First-principles data

Calculations on the etch step (*O)2SiF2 + HF(g) → (*O)SiF3 + *OH (HF breaking the Si-O back bond) on amorphous SiO2 slab carrying 4.1 F atoms per nm² of surface (reacting Si: initial d(Si-F) = 1.56, 1.58 Å, d(Si-O) = 1.60, 1.61 Å, 1.61 Å bond broken, 1.45 nm² supercell) with transition-state theory on HSE06-D3(BJ)//r2SCAN+rVV10 with a CCSD(T) cluster correction (remark: r2SCAN+rVV10 missed its lab check on barriers; one patch of a glass that a learned potential made; one site of one small amorphous model; the surface is metastable, as it has a lower form) yield a log10 of the elementary-step rate per free surface site in s⁻¹ from the gas at p = 1 Torr and T = 25 °C of -13.8, a log10 of the elementary-step rate per free surface site in s⁻¹ from the gas at p = 1 Torr and T = 250 °C of -6.9, a log10 of the elementary-step rate per free surface site in s⁻¹ from the gas at p = 1 Torr and T = 600 °C of -3.2, a base-10 logarithm of the first-order rate constant in s⁻¹ for reaction of the adsorbed reactant at 25 °C of -7.0 and a base-10 logarithm of the first-order rate constant in s⁻¹ for reaction of the adsorbed reactant at 250 °C of 1.1. Calculations on an O atom (bonded to 4 Zn; 3.68 Å from the defect) at interstitial H (charge +1; as a hydroxyl; nearest metals Zn at 2.5 Å, Zn at 2.6 Å, Zn at 2.6 Å, Zn at 2.7 Å and Zn at 2.7 Å) in amorphous In-Zn mixed oxide with a molar In-to-Zn ratio of 1:1 with HSE06 on r2SCAN geometries (remark: such values missed their lab check; a learned potential made the glass; the structure isn't a minimum in HSE06; includes a lasting rearrangement of the glass) yield an electric quadrupole coupling constant C_Q of the O-17 nucleus of -1.20 MHz. With ωB97X-D3(BJ), we obtain for gaseous SiCl(NH2)3⁺ (doublet, cation of: triaminochlorosilane) a Hirshfeld charge on Si of 0.53 e, a Hirshfeld charge on Cl of -0.02 e, a lowest charge on any coordinated NH2 group from Hirshfeld population analysis of 0.03 e, a maximum Hirshfeld charge among the amido ligands of 0.23 e, a Hirshfeld spin population on the Si atom of 0.02 and a Hirshfeld spin population on the Cl atom of 0.00. Calculations on an O vacancy (charge +1; the missing O was bonded to 3 Ga; nearest metals Ga at 1.7 Å, Ga at 1.8 Å, Ga at 1.9 Å, Zn at 3.5 Å and Zn at 3.5 Å) in amorphous multicomponent oxide with In, Ga and Zn cations in a mole ratio of 1:3:2 with HSE06 on r2SCAN geometries (remark: not checked against measurements; a learned potential made the glass; this form is never the stable one in HSE06) yield an RMS field spread σB of the whole In, Ga and H EPR hyperfine pattern about its center of gravity of 48.1 mT, an overall ESR hyperfine broadening from In, Ga and H nuclei (standard deviation σ, single dominant nucleus excluded) of 24.4 mT and a PR_spin (fraction of cell, ≈170 atoms) of 0.045. Calculations on gaseous SiF3(dmp) (dmp: 3-dimethylaminopropyl) with PBE0-D3(BJ) yield a shortest Si-F distance, centre to ligand of 1.602 Å, a r_max(Si–F), central atom to ligand of 1.618 Å, a coordination bond length Si-C, central atom to ligand of 1.869 Å, a coordination bond length Si-N, central atom to ligand of 2.266 Å, a central Si atomic charge from intrinsic atomic orbitals of 1.82 e and a Bader partial charge on the Si centre of 3.18 e. Calculations on HCN adsorbed on Si-terminated TiSi2(111) (Strukturbericht C54) with RPBE//rev-vdW-DF2 (remark: the same calculation in rev-vdW-DF2 missed its lab check) yield a ΔE_ads (negative for stable adsorption) of -0.76 eV and a ΔE_form with CH4, NH3 and H2 gases as the energy reference of 2.44 eV. With HSE06 on r2SCAN geometries, we obtain for an O atom (bonded to 2 In and 2 Ga at 1.94 to 2.25 Å) in amorphous multicomponent oxide with In, Ga and Zn cations in a mole ratio of 4:2:3 (sample 2, generated by quenching, no defect introduced) (remark: such values missed their lab check; a learned potential made the glass) an electric quadrupole coupling constant C_Q of the O-17 nucleus of 3.75 MHz. Calculations on an In atom (bonded to 4 O and 1 H; to 6 O without the defect; 2.14 Å from the defect) at an O vacancy holding two H (charge 0; as two H on metals; the missing O was bonded to 4 In; nearest metals In at 2.1 Å, In at 2.2 Å, In at 2.6 Å, In at 2.6 Å and In at 3.5 Å) in amorphous In-Ga mixed oxide with a molar In-to-Ga ratio of 2:1 with DFT-r2SCAN (remark: such values missed their lab check, which had only other elements; a learned potential made the glass) yield a ¹¹⁵In quadrupolar coupling constant C_Q of 205 MHz and an EFG asymmetry parameter η of 0.82. Calculations on gaseous FeF2(CO)2 (name: dicarbonyldifluoroiron) with ωB97M-V//ωB97X-D3(BJ) yield a multiplicity of the most stable spin state of 5. With scalar-relativistic PBE0, we obtain for the phosphorus–platinum neutral-atom pair in isolation (lowest-lying state found, measured from the free-atom dissociation limit) (remark: not checked against measurements) an interatomic potential at 0.6 Å of 913.6 eV, an interatomic potential at 0.7 Å of 540.8 eV, an interatomic potential at 0.8 Å of 330.7 eV and an interatomic potential at 0.9 Å of 202.9 eV. Calculations on single Zn atom on suspended single-layer 1H-TaS2 with one V_S in the top face with rev-vdW-DF2 (remark: the same calculation in r2SCAN+rVV10 missed its lab check) yield an E_sheet + E_free atom − E_sheet+atom at the most stable site of 1.05 eV, an energy at the penetration transition state, referenced to the free atom of 2.56 eV, a ΔE at the most stable site vs. bulk Zn of 0.05 eV, a formation energy of the pass-through transition state, referenced to bulk Zn of 3.66 eV, an energy at the most stable site relative to an adatom on the pristine sheet of -0.26 eV and a transition-state energy for passing through the sheet, relative to an adatom on the pristine sheet of 3.35 eV. Calculations on Cr at the B position (Cr_B) in cubic BN (charge state +1, 2 unpaired electrons, free-carrier scattering neglected) with r2SCAN + T-matrix and Boltzmann transport (remark: this method missed its lab check on dopants that give free carriers; the defect's scattering is probably a little low; leaves out scattering by the defect's spin or reorientation) yield a defect density threshold for 10% suppression of κph at room temperature of 3.6e+18 cm⁻³ and a defect density threshold for 50% suppression of κph at room temperature of 7.1e+19 cm⁻³. With rev-vdW-DF2, we obtain for ScCl3(ad) → ScCl2(ad) + Cl(ad) on Al/Sc-terminated Al3Sc(111) precovered with 10.3 × 10¹⁴ H atoms/cm² (supercell area of 1.16 nm²) (remark: the barrier may be far too high, as the path may not begin at the reactant's lowest pose; the layer rearranges into a higher form than its reference, and a lower one may exist) a stretched Sc-Cl bond length in the TS geometry (bond breaking) of 3.34 Å, an abs(ν_imag) at the TS, rigid slab of 27 cm-1, a net Bader charge of the adsorbate at the transition state of -0.67 e and a zero-point energy correction to the forward activation energy of -0.02 eV. Calculations on vacancy-mediated migration of Mo in RuTi (space group Pm-3m, #221) (replacing ruthenium, with a ruthenium-site vacancy as its partner) with PBEsol on r2SCAN geometries (remark: not checked against measurements; an upper bound; activation energies built on it missed their lab check) yield a barrier to long-range 3D migration of 4.22 eV and a highest saddle-point energy for solute jumps, relative to the most stable solute–vacancy pair of 3.86 eV. With HSE06 ΔSCF on r2SCAN+rVV10 geometries, we obtain for a C atom (bonded to O and Ni; one of 4 alike) of gaseous tetracarbonylnickel (Ni(CO)4) (isolated molecule) (remark: its lab check passed, but lacked some of these elements) a binding energy Eb of the carbon 1s level with respect to the vacuum level on a scale anchored to one measured peak of 294.38 eV and a carbon 1s core-electron binding energy shift (ΔCEBE) from C bonded to 4 H in gaseous CH4 of 3.54 eV. Calculations on an O atom (neighbours Zn at 2.05 Å (which has 4 O), In at 2.07 Å (6 O), In at 2.12 Å (6 O)) in amorphous multicomponent oxide with In, Ga and Zn cations in a mole ratio of 4:1:1 (melt-quench model no. 4, without defects, 1 eV smearing, energy calibration from the experimental ZnO peak position) with r2SCAN with a full core hole (remark: not checked against measurements; a learned potential made the glass) yield an O K-edge absorption intensity at the top of peak 1 of 3 (as a cross section) of 1.36 Mb, an oxygen K-edge photoabsorption cross section at peak 2 of 3 of 0.54 Mb and an O K-edge absorption cross section at the 3rd of 3 peaks of 0.49 Mb. Calculations on the reaction Mo(cht)(CO)3 → Mo(cht)(CO)2* + CO (Mo(cht)(CO)3 = tricarbonyl(cycloheptatriene)molybdenum) at a full inhibitor layer of acetylacetone (enol) (bound by Hacac + OH* → C5H7O2* + H2O; 3.6 per nm²) on amorphous Al2O3 film surface with an areal OH density of 7.2/nm² (surface cell area 1.11 nm²) with ωB97M-V//r2SCAN+rVV10 (remark: not checked against measurements; a surface atom is drawn up, over an unknown barrier; one patch of a glass that a learned potential made; the slab has a lower form) yield a ΔEr for forming the adsorbed products from the non-interacting reactants of 1.10 eV and a reaction energy from the separated reactants to the separated products of 1.46 eV. Calculations on tetragonal (P42/nmc) HfO2:La,F with La at a cation-site fraction of 12.5% and F at an anion-site fraction of 6.25% (0 GPa, Hf28La4O60F4 quasirandom supercell, single configuration) with DFT (LDA) (remark: not checked against measurements; the tetragonal cell is distorted, and is tetragonal only on average) yield a shortest axis of the pseudocubic unit cell of 5.115 Å, a pseudocubic lattice parameter bpc, with apc ≤ bpc ≤ cpc of 5.125 Å and a length of the longest pseudocubic cell edge of 5.137 Å. With DFT-r2SCAN, we obtain for beryllium-doped ZrO2 in the polar Pca2_1 phase, Be on 3.12% of cation sites with compensating V_O on 1.56% of O sites (cell and ions relaxed to zero stress, single Zr31BeO63 SQS cell, single-domain state, 1 along the long axis, 3 along P measured from the fluorite phase) (remark: not checked against measurements) a C11 of 323 GPa, a C22 of 358 GPa, a C33 of 349 GPa, a C23 of 111 GPa, a C13 of 99 GPa and a C12 of 128 GPa. With r2SCAN+rVV10, we obtain for tetragonal (P42/nmc) ZrO2:Y,F with Y at a cation-site fraction of 6.25% and F at an anion-site fraction of 3.12% (0 GPa, Zr30Y2O62F2 quasirandom supercell, single configuration) a density ρ of 6.028 g/cm³ and an ω_eff of the polar phonons of 205 cm-1. Calculations on HBr adsorption on GaN(0001) covered by NH2 on 0.75 and NH3 on 0.25 of the top Ga atoms (coverage 0.95 per nm², reacted: split into Br (unbound) and H (on N), 1 Br-H bond opened) with r2SCAN+rVV10 (remark: the slab has an unscreened polarization field) yield a nonlocal dispersion component of E_ads of -0.14 eV. Calculations on an interstitial N atom adjacent to a substitutional Sn impurity (N_i–Sn_Si) in Si (charge 0, Cs symmetry, local vibrational mode: the 3rd highest of 3, mostly of atoms other than the defect's N) with RPBE at r2SCAN's lattice yield a harmonic wavenumber for a supercell of 64 lattice sites with single-k-point sampling of 534 cm-1. Calculations on Fe at the Sn position (Fe_Sn) in tetragonal rutile SnO2 (charge +1, spin 3/2, about D2h symmetry, nucleus: Sn with 6 O at 2.06 to 2.09 Å, 5.86 Å from the atom with the most spin, mean of 4 alike) with DD-PBE0 on HSE06 geometries (remark: the ground state is unsure; the isotropic part lacks core polarization) yield an isotropic ¹¹⁹Sn hyperfine coupling constant A_iso of -2.42 MHz and an anisotropic ¹¹⁹Sn hyperfine coupling constant b (A∥ = a + 2b) of -0.35 MHz. Calculations on MoO2(CH3)Br(ads) on Mo(110) with rev-vdW-DF2 yield a net QTAIM charge on the adsorbate of -2.29 e, a work-function difference between the surface with and without the adsorbate, one adsorbate per 1.12 nm² of -0.49 eV and a highest unscaled harmonic adsorbate frequency ω_max of 3010 cm-1.